cubic In$_2$O$_3$, Hf$_{\mathrm{In}}$–Mg$_{\mathrm{In}}$ center, charge +1, spin 1/2, on the In site with 6 O at a mean 2.18 Å and the In site with 6 O at a mean 2.19 Å, about C1 symmetry, nucleus: In with 5 O at 2.09 to 2.19 Å, 2.58 Å from the atom with the most spin
functional: HSE
remark: the isotropic part lacks core polarization
smallest-magnitude principal component of the indium-115 hyperfine interaction: -212 MHz
¹¹⁵In A-tensor principal component (middle in magnitude): -216 MHz
largest-magnitude principal component of the indium-115 hyperfine interaction: -218 MHz